{"formula": "tetragonal Ba4Fe3MoO12", "sg": "P4/mmm, #123", "xc": "HSE06", "maximum absolute site-projected moment within Fe spheres [μB]": 4.05, "maximum absolute site-projected moment within O spheres [μB]": 0.12}
{"formula": "CeHo2TmN4", "sg": "P2/m", "xc": "HSE06", "remark": "4f moments left out", "maximum absolute site-projected moment within Ce spheres [μB]": 0.73}
{"formula": "triclinic CaFe4(PO4)4", "sg": "P-1, #2", "xc": "HSE06", "maximum absolute site-projected moment within Fe spheres [μB]": 3.93, "maximum absolute site-projected moment within O spheres [μB]": 0.13}
{"formula": "rhombohedral NiTeSe2", "sg": "R-3m, #166", "xc": "HSE06", "maximum absolute site-projected moment within Ni spheres [μB]": 1.16}
{"formula": "monoclinic Zn2NiIrO6", "sg": "P21/c, #14", "xc": "HSE06", "maximum absolute site-projected moment within Ni spheres [μB]": 1.68, "maximum absolute site-projected moment within Ir spheres [μB]": 1.13, "maximum absolute site-projected moment within O spheres [μB]": 0.24}
{"formula": "orthorhombic Ce2PdS4", "sg": "Fdd2, #43", "xc": "HSE06", "maximum absolute site-projected moment within Ce spheres [μB]": 0.56}
{"formula": "triclinic Li8NbO6", "sg": "P-1, #2", "xc": "HSE06", "maximum absolute site-projected moment within Nb spheres [μB]": 0.47}
{"formula": "triclinic MnTaO3F", "sg": "P-1, #2", "xc": "HSE06", "maximum absolute site-projected moment within Mn spheres [μB]": 4.11}
{"formula": "cubic Sr2FeSnO6", "sg": "Fm-3m, #225", "xc": "HSE06", "maximum absolute site-projected moment within Fe spheres [μB]": 3.60}
{"formula": "tetragonal Cs2TlNiOF5", "sg": "I4mm, #107", "xc": "HSE06", "maximum absolute site-projected moment within Ni spheres [μB]": 1.73}
{"formula": "monoclinic Cs2OsS4", "sg": "P21/m, #11", "xc": "HSE06", "maximum absolute site-projected moment within Os spheres [μB]": 0.78, "maximum absolute site-projected moment within S spheres [μB]": 0.12}
{"formula": "monoclinic PdPtSbO6", "sg": "C2/c, #15", "xc": "HSE06", "maximum absolute site-projected moment within Pd spheres [μB]": 0.62}